DFT results

Task: estimate the HSE06 result for lanthanum orthoantimonate (I41/a).
Answer: calculated Eg 4.68 eV

Task: estimate the HSE06 result for ordered Hf0.5Zr1.5In (P-3m1).
Answer: calculated Eg 0.00 eV

Q: What does HSE12s give for Zr2TaRu6Al3 (Cmmm)?
A: The calculated Eg is 0.00 eV.

Task: estimate the r2SCAN result for InCu2SiS4 (I-42m) (on the lattice of AuCu2SiS4).
Answer: calculated Eg 0.00 eV

Q: What does vdW-DF-cx give for TiAl2 (P63/mmc) (on the lattice of ScAl2)?
A: The calculated Eg is 0.00 eV.

Q: What does HSE06 give for ordered Cd0.2Zn0.8O (I4/mmm)?
A: The calculated Eg is 1.45 eV.

Task: estimate the HSE06 result for ordered Mg0.5Hg0.5Te (Pmn21).
Answer: calculated Eg 1.30 eV

Q: What does PBEsol give for NaO2Cl (C2/c)?
A: The calculated Eg is 2.38 eV.

Task: estimate the HSEsol result for Al4NAs3 (Amm2).
Answer: calculated Eg 0.00 eV

Task: estimate the LDA result for Ta3Rh5 (Cmmm).
Answer: calculated Eg 0.00 eV

Task: estimate the WC result for Cu2HgPbS4 (I-42m) (on the lattice of Cu2HgGeS4).
Answer: calculated Eg 0.00 eV

Task: estimate the HSE06 result for NaLi2As (R3m) (on the lattice of NaLi2P).
Answer: calculated Eg 0.88 eV

Task: estimate the PBEsol result for SnCd2Zn3Te6 (P3m1).
Answer: calculated Eg 0.49 eV

Task: estimate the HSE06 result for BaSrAgBi (F-43m).
Answer: calculated Eg 0.25 eV

Q: What does HSE06 give for ordered Cs0.5Rb0.5BrF (I4mm) (at 2 GPa)?
A: The calculated Eg is 3.83 eV.

Q: What does SCAN give for Li2In2Se3Te (C2) (on the lattice of Li2Ga2Se3Te)?
A: The calculated Eg is 2.06 eV.